DFT results

[r2SCAN, with a whole hole] inverse trirutile Cr2TeO6, element: O, hole: whole: position of the first maximum in the first derivative of the full-core-hole O K-edge XAS spectrum = 531.0 eV, O K-edge first-peak energy with a full core hole = 531.7 eV, full-core-hole (FCH) O 1s photoabsorption cross section at the lowest-energy peak = 0.934 Mb, O K-edge XANES main peak position with a full core hole = 541.6 eV